When MgS₂SeZn₂ (Imm2) (with the lattice vectors of CdZn₂S₂Se) is calculated with M11, the calculated direct band gap is 7.867 eV. We ran evGW@r2SCAN on GeMn₂Se₄ (I-42m) and found that its calculated direct band gap is 2.755 eV. When Br₃ClPt (Cc) is calculated with HSE06+D3(BJ), the calculated direct band gap is 2.227 eV and the m_h* (harmonic average over directions) is 1.863 m_e. We ran QSGW on AlAsO₄ (F-43m) and found that its calculated direct band gap is 9.561 eV. We ran GW (G0W0 from PBEsol) on HgPbS₂ (Pmc2₁) and found that its calculated direct band gap is 1.979 eV. We ran HSEsol on Cd₂PbSeTe₂ (Cm) and found that its calculated direct band gap is 2.077 eV. When CaMg₃N₆Ta₂ (P1) (with the lattice vectors of CaMg₃As₂N₆) is calculated with HSE06, the calculated direct band gap is 4.251 eV. When Al₂AsInP₂ (I-4m2) (-3.6% [110] uniaxial strain, lateral dimensions fixed) is calculated with HSEsol, the calculated direct band gap is 2.335 eV.